Q: What does HSE06@PBE give for α-B2O3 (-3% [0001] uniaxial strain)?
A: The computed band gap is 8.6 eV.
In the lab, unstrained B2O3 (α, hexagonal, P3121) shows a band gap of 9.0 eV.

Q: What does PBEsol+SOC give for PrRbSe2 [R-3m, no. 166] (biaxial ε_∥ = +0.8%, (10-10) plane)?
A: The computed band gap is 0.0 eV.